Computed values

Formula; Symmetry; Case; Theory; Product ρλ of resistivity and mean free path (constant mean free path, along a) [×10⁻¹⁶ Ω m²]; Product ρλ of resistivity and mean free path (constant mean free path, along c) [×10⁻¹⁶ Ω m²]; Product ρλ of resistivity and mean free path (constant mean free path, from the conductivity's mean over directions) [×10⁻¹⁶ Ω m²]
WNiP; P-62m; r2SCAN structure; r2SCAN+SOC; 16.7; 19.8; 17.6
Ti3Rh2In3; P-62m, No. 189; r2SCAN structure; LAK; 48.6; 18.4; 31.4
PuNi3-type YIr3; -; r2SCAN structure; PBEsol; 15.1; 12.6; 14.1
Ba5Al5Sn; P-6m2, No. 187; r2SCAN structure; PBEsol; 45.4; 36.6; 42.1